r2SCAN gives TaMo6 [R-3] a bulk elastic modulus of 263 GPa.

r²SCAN+rVV10 gives Na2SrZnSb2 [Pmc21] a B/G of 1.85, a longitudinal wave speed c_L of 3.65 km s⁻¹, a sound velocity v_T (shear mode) of 2.04 km s⁻¹, a v_m of 2.28 km s⁻¹, a Debye temperature of 224 K and a theoretical minimum κ_L of 0.47 W/(m K).

r²SCAN+rVV10 predicts that InF [P63/m] has an E_f of -1.77 eV/atom.

r2SCAN predicts that the 121Sb Mössbauer parameters of stibiotantalite (TaSbO4) has an antimony isomer shift referenced to InSb of -5.44 mm/s, a Sb Mössbauer quadrupole coupling constant e²qQ of 14.97 mm/s, a zz component of the Sb electric-field-gradient tensor in its principal axis system of -34.1 ×10²¹ V/m² and a quadrupole asymmetry parameter for antimony of 0.27.

r²SCAN+rVV10 shifted to the HSE06 gap gives MgPuI6 [P-31m] a refractive index for 589 nm light polarised normal to the c axis of 2.27 and a n_c(589 nm) of 2.34.

r2SCAN gives magnesium diselenite (MgSe2O5) [Pbcn] an energy separation ΔE to the next valence band of 0.07 eV.

r²SCAN+rVV10 shifted to the HSE06 gap predicts that K2Na2NpS4 [C2/m] has a refractive index for 589 nm light polarised at an angle of 25° to the a-axis of 1.94, a b-axis refractive index at 589 nm of 2.06 and a 589 nm refractive index for polarization 62° off the c-axis of 2.11.

r²SCAN+rVV10 predicts that GaSBr [Pmn21] has a m_dh* of 2.2 m0, a valence-band effective DOS at 300 K of 8e+19 cm⁻³ and an energy separation ΔE to the next valence band of 0.26 eV.

HSE06 gives aluminum arsenate (AlAsO4) [P3121] a theoretical E_g^dir of 6.35 eV and a theoretical E_g (with SOC) of 6.28 eV.

r²SCAN+rVV10 predicts that CsP [P212121] has a ΔE_hull of 15 meV/atom, an E_coh of 2.74 eV/atom and a volumetric mass density of 4.00 g/cm³.

r2SCAN gives Ti6Co2Ir [Immm] an average Bader volume per Ti atom of 11.9 Å3, an average Bader volume per Co atom of 18.0 Å3 and an average Bader volume per Ir atom of 28.6 Å3.

r²SCAN+U gives MgCoO2 [P21/m] a linear pressure coefficient of E_g of -11.6 meV/GPa, a theoretical bandgap volume deformation potential α_V of 2.08 eV, a theoretical slope of the minimum direct gap vs. ln(V/V_0) of 1.84 eV, a normalized volume derivative of the magnetic moment, (V/M)(dM/dV) of 0.04 and a bulk modulus B of 179 GPa.

HSE06 gives Fe2HBr8 [C2/m] a theoretical electronic band gap of 0.32 eV.

r²SCAN + SOC predicts that CsP15 [P-1] has a r2SCAN band gap with spin-orbit coupling of 1.50 eV.

r2SCAN predicts that Na2CdSn [P63/mmc] has an E_f of -0.28 eV/atom.

r2SCAN predicts that CaAuZnGe2 [I-4m2] has a zz component of the Ca electric-field-gradient tensor in its principal axis system of 0.29 ×10²¹ V/m², a quadrupole asymmetry parameter for calcium of 0.00, a modulus of the calcium nuclear quadrupole coupling e²Qq/h of 0.288 MHz, a highest nuclear quadrupole resonance frequency of calcium of 0.062 MHz, a zz component of the Zn electric-field-gradient tensor in its principal axis system of -2.92 ×10²¹ V/m² and a quadrupole asymmetry parameter for zinc of 0.00.

r2SCAN predicts that Y3Mg3IrZn2 [P-62m] has a reflectivity for light of wavelength 450 nm of 42 %, a reflectivity for light of wavelength 550 nm of 59 %, a reflectivity for light of wavelength 633 nm of 58 % and a reflectivity for light of wavelength 650 nm of 59 %.

r2SCAN predicts that VMnRu [I4mm] has a Bader partial charge averaged over V sites of 0.89 e, a Bader partial charge averaged over Mn sites of 0.21 e and a Bader partial charge averaged over Ru sites of -1.10 e.

r²SCAN+U gives CaYCr2O8 [F222] a conduction-band effective mass along b of 3.1 m0, an effective mass of electrons along the crystallographic a axis of 3.3 m0 and a conduction-band effective mass along c of 6.9 m0.

r²SCAN+rVV10 predicts that NH4AuI3 [P-1] has a Fermi-level DOS including spin-orbit effects of 0.07 per eV per atom.

r2SCAN predicts that NiIr2Sn4 [R-3m] has a bulk elastic modulus of 134 GPa.

r²SCAN+rVV10 predicts that IrVSe4 [Cm] has a volume-normalised absorption cross-section of a small spherical particle in water over 400–700 nm of 7.8 μm²/μm³ and a volume-normalised absorption cross-section of a small spherical particle in water over 700–1350 nm of 2.8 μm²/μm³.

r2SCAN predicts that Sr3Zn4Ga4 [Immm] has a bulk resistivity times mean free path along the axis where the product is largest of 25.4 ×10⁻¹⁶ Ω m².

r2SCAN predicts that Li8Pr7Ge10 [Cmmm] has an unscreened Drude plasma energy of 1.93 eV, a minimum unscreened plasma energy over polarizations of 1.15 eV, a ħω of the lowest plasmon of 14.18 eV, a solar absorptivity of the opaque material of 53 %, a visible light transmittance of a 10 nm film of 26 % and a hyperbolic spectral bandwidth Δ(ħω) of 0.00 eV.